Sc2Zr3O9(110) surface (C2/m, monoclinic) / band alignment in G0W0 (on r2SCAN's bands) (remark: the crystal distorts in a learned potential) / ionisation energy by G0W0: 7.27 eV / electron affinity by G0W0: 3.19 eV / barrier for holes from rutile TiO2 by G0W0: -0.91 eV / limiting barrier from rutile TiO2 by G0W0: -0.91 eV / barrier for electrons from rutile TiO2 by G0W0 at the most stable face: 1.59 eV
Zn3Te2Se (Cc), (010) surface / band alignment in G0W0 (on r2SCAN's bands) / ionisation energy by G0W0: 6.33 eV / electron affinity by G0W0 at the most stable face: 3.85 eV
Sc2Ge2O7(100) surface (Fd-3m, cubic) / band alignment in G0W0 (on r2SCAN's bands) / ionisation energy by G0W0: 7.98 eV / electron affinity by G0W0: 1.52 eV
AgMg2AlS4(110) surface (Pmn21, orthorhombic) / band alignment in G0W0 (on r2SCAN's bands) / ionisation energy by G0W0: 7.50 eV / electron affinity by G0W0 at the most stable face: 3.18 eV
zincblende MgS(110) surface, atoms: as cut / band alignment in G0W0 (on r2SCAN's bands) / ionisation energy by G0W0: 7.07 eV / electron affinity by G0W0: 1.47 eV
SrSnO2 (Pmmn), (100) surface, atoms: as cut / band alignment in G0W0 (on r2SCAN's bands) / ionisation energy by G0W0: 5.44 eV / electron affinity by G0W0: 3.01 eV
MgAl2SiN4(210) surface (Pmn21, orthorhombic) / band alignment in G0W0 (on r2SCAN's bands) / ionisation energy by G0W0: 7.51 eV / electron affinity by G0W0: 1.07 eV
Zn2SnS4 (I-42m), (101) surface / band alignment in G0W0 (on r2SCAN's bands) / ionisation energy by G0W0: 7.60 eV / electron affinity by G0W0: 4.42 eV
TlPt2S3(0001) surface (P-3m1, trigonal) / band alignment in G0W0 (on r2SCAN's bands) / ionisation energy by G0W0: 5.37 eV / electron affinity by G0W0: 4.03 eV / margin for making hydrogen at pH 7 by G0W0: -0.01 eV / margin for making oxygen at pH 7 by G0W0: 0.11 eV / limiting margin for splitting neutral water by G0W0 at the most stable face: -0.01 eV
LiGe3AsTe5(21-310) surface (R3m, rhombohedral), atoms: as cut / band alignment in G0W0 (on r2SCAN's bands) / ionisation energy by G0W0: 5.30 eV / electron affinity by G0W0: 4.45 eV
PbSbO2Cl(130) surface (Cmcm, orthorhombic) / band alignment in G0W0 (on r2SCAN's bands) (remark: about 0.9 eV more on a face of like energy) / ionisation energy by G0W0: 6.59 eV / electron affinity by G0W0 at the most stable face: 3.27 eV
MgBe2Te3(100) surface (Cmc21, orthorhombic) / band alignment in G0W0 (on r2SCAN's bands) / ionisation energy by G0W0: 6.65 eV / electron affinity by G0W0 at the most stable face: 2.90 eV